Computed values

r²SCAN+rVV10 predicts that TiMoO4F2 (space group P21/m) has a formation energy of -2.81 eV per atom. r²SCAN+rVV10 predicts that AuIn2Bi (space group No. 164) has a formation energy of -0.18 eV per atom.